Simulation summary

HSE06 predicts that monoclinic MgSm2SiO6 (P21/c, #14) (remark: 4f levels left out) has a calculated minimum direct band gap of 6.51 eV and a calculated electronic band gap Eg with SOC included of 6.35 eV. HSE06 predicts that Ba3Ti2O7 (I4/mmm) has a calculated minimum direct band gap of 3.42 eV and a calculated electronic band gap Eg with SOC included of 3.36 eV.